Computed values

| formula | space group | theory | remark | result |
|---|---|---|---|---|
| Al4AsSb3 | Pmm2 | TPSS | doubtful | hole mass (harmonic mean over directions) 0.205 m_e |
| Na$_2$LiAs | P6$_3$/mmc | LDA (VWN) | - | hole mass (harmonic mean over directions) 0.226 m_e |
| Tl2CdF4 | I4/mmm | GGA-PBEsol | doubtful | hole mass (harmonic mean over directions) 1.578 m_e |
| Zn6SSe4Te | P3m1 | mTASK | - | hole mass (harmonic mean over directions) 0.354 m_e |
| Zn2C3 | C2/m | r²SCAN | - | hole mass (harmonic mean over directions) 0.508 m_e |
| Ba4SeTe3 | Cmmm | GGA-PBEsol | - | hole mass (harmonic mean over directions) 0.414 m_e; shear modulus (Hill average) 18.88 GPa; Young's modulus (Hill average) 47.74 GPa; Poisson's ratio (Hill average) 0.264; longitudinal speed of sound in a polycrystal 3.356 km/s |
| Cu$_4$Hg$_2$SiGeS$_8$ | Pm | HISS | - | hole mass (harmonic mean over directions) 0.571 m_e; energy of mixing from Cu2HgSiS4 and Cu2HgGeS4 in the Pmn21 structure 0.640 meV/atom |
| Ga$_2$Sb$_2$Te$_5$Se | Cm | r2SCAN+D3(BJ) | - | hole mass (harmonic mean over directions) 0.453 m_e |
| Cd$_2$HgZn$_2$S$_5$ | R3m | GAM | - | hole mass (harmonic mean over directions) 0.464 m_e |
| LaPO$_3$ | R3m | GGA-PBEsol | - | hole mass (harmonic mean over directions) 1.352 m_e; elastic constant C11 158.7 GPa; elastic constant C12 136.4 GPa; elastic constant C13 17.49 GPa; elastic constant C33 60.80 GPa |
| Cd5SSe4 | R3m | MGGAC | - | hole mass (harmonic mean over directions) 0.389 m_e |
| Sc2InYN4 | P4mm | MGGAC | - | hole mass (harmonic mean over directions) 0.431 m_e |
| HfAuIn | F-43m | GGA-PBEsol | - | hole mass (harmonic mean over directions) 0.537 m_e; shear modulus (Hill average) 58.26 GPa; Young's modulus (Hill average) 151.7 GPa; elastic constant C11 187.6 GPa; elastic constant C12 97.40 GPa |
| InGa6P7 | Imm2 | AM05 | - | hole mass (harmonic mean over directions) 0.252 m_e |
| RbCdYBr$_3$Cl$_3$ | P1 | LAK | doubtful | hole mass (harmonic mean over directions) 2.825 m_e |
| Li2MgZrSe4 | P2/m | WC | - | hole mass (harmonic mean over directions) 0.403 m_e |
| Cs$_3$La$_2$ScS$_6$ | Cm | HSE | doubtful | hole mass (harmonic mean over directions) 0.856 m_e |
| CdZn$_4$Se$_3$Te$_2$ | R3m | r²SCAN | - | hole mass (harmonic mean over directions) 0.299 m_e |
| AcTlSe2 | R-3m | r²SCAN | - | hole mass (harmonic mean over directions) 0.352 m_e |
| Na$_2$In$_2$SiGe$_3$O$_{12}$ | P1 | r²SCAN | - | hole mass (harmonic mean over directions) 2.855 m_e |
| triclinic RbPCl3F | P1 | r²SCAN | doubtful | hole mass (harmonic mean over directions) 2.350 m_e |
| TiMnRhGe | F-43m | r²SCAN | - | hole mass (harmonic mean over directions) 0.322 m_e |
| BAl$_3$P$_3$As | P3m1 | PBEsol+SOC | - | hole mass (harmonic mean over directions) 0.327 m_e |
| SrMgS$_2$O$_8$ | P-3m1 | r²SCAN | doubtful | hole mass (harmonic mean over directions) 2.388 m_e |
| ordered In$_{0.2}$Al$_{0.8}$N | I-4 | GGA-PBEsol | doubtful | hole mass (harmonic mean over directions) 0.606 m_e |
| Y$_3$CuO$_6$ | P-1 | DFT-LDA | doubtful | hole mass (harmonic mean over directions) 1.345 m_e |
| Cs$_2$AgI | R3m | GGA-PBEsol | - | hole mass (harmonic mean over directions) 2.656 m_e; shear modulus (Hill average) 3.16 GPa; Young's modulus (Hill average) 8.37 GPa; elastic constant C11 10.13 GPa; elastic constant C12 6.01 GPa |
| GaSnO$_3$ | P-31m | GGA-PBEsol | - | hole mass (harmonic mean over directions) 0.698 m_e; shear modulus (Hill average) 43.99 GPa; Young's modulus (Hill average) 116.4 GPa; elastic constant C11 225.6 GPa; elastic constant C12 88.19 GPa |
| K$_2$InH$_5$ | P4/mmm | LDA (VWN) | - | hole mass (harmonic mean over directions) 0.625 m_e |
| Ti$_2$Ru$_3$Sb$_2$ | R3m | r2SCAN+SOC | - | hole mass (harmonic mean over directions) 0.464 m_e |
| PbZn$_2$HgS$_4$ | I-42m | r²SCAN | - | hole mass (harmonic mean over directions) 1.072 m_e; highest zone-centre vibration of the computed cell 292.5 cm⁻¹ |
| Bi$_3$O$_4$Br | P4/mmm | GGA-PBEsol | doubtful | hole mass (harmonic mean over directions) 2.943 m_e |